| compound | space group | theory | remark | result | observed |
|---|---|---|---|---|---|
| V (211) surface | Im-3m | DFT (r2SCAN) | - | work function 3.94 eV | V (bcc, Im-3m): work function 4.3 eV (photoelectric emission) |
| rhombohedral Ni3C(10-14)/cubic ZrRu(110) junction, lattice match 2 | - | r2SCAN+rVV10 | - | work of separation 4.54 J/m²; shortest distance across 1.98 Å; contact potential 1.15 eV | - |
| tetragonal Bi2O2Se(101) deposited on orthorhombic Ta3N5(023) | - | r2SCAN+rVV10 with HSE06 band edges | - | valence offset (film less substrate) 0.377 eV; conduction offset (film less substrate) -0.910 eV | - |
| 6R-CaSi2 | - | DFT (r2SCAN) | - | energy given off on taking up solid Al 0.24 eV per Al atom; mass that the first step takes up as Al 56.1 % | - |
| X1-La2SiO5(100) deposited on orthorhombic BiVO4(010) | - | r2SCAN+rVV10 with HSE06 band edges | - | valence offset (film less substrate) 0.274 eV; conduction offset (film less substrate) 2.97 eV | - |
| hexagonal MoSe2(0001) deposited on orthorhombic GeS(100) | - | r2SCAN+rVV10 with HSE06 band edges | - | valence offset (film less substrate) -0.0636 eV; conduction offset (film less substrate) -0.351 eV | - |
| Mg2SiO4(100) covered by Pd(111) | - | r2SCAN+rVV10 | this method failed a lab check: a work of adhesion's change between two substrates | work of separation 1.10 J/m²; work of adhesion (at most twice the metal's surface energy) 1.10 J/m²; contact angle 115 degrees | - |
| brownmillerite Ba2In2O5(100)/tetragonal BaO2(001) junction | - | r2SCAN+rVV10 | - | work of separation 0.803 J/m²; shortest distance across 2.14 Å; interface dipole 0.186 eV | - |
| Pm-3m NdHg(100) on Pnma CaMnO3(010) | - | r2SCAN+rVV10 | this method failed a lab check: work of separation | work of separation 6.34 J/m² | - |
| β-Mo2N(001)/tetragonal TaAs(001) junction | - | r2SCAN+rVV10 | - | shortest distance across 2.21 Å; contact potential -0.754 eV | - |
| orthorhombic SrHfO3(010)/chalcopyrite MgGeP2(001) junction | - | r2SCAN+rVV10 | - | work of separation 1.28 J/m²; shortest distance across 1.99 Å; interface dipole -1.29 eV | - |
| cubic BaF2(111) deposited on orthorhombic SrV2O6(100) | - | r2SCAN+rVV10 with HSE06 band edges | - | valence offset (film less substrate) 0.798 eV; conduction offset (film less substrate) 5.43 eV | - |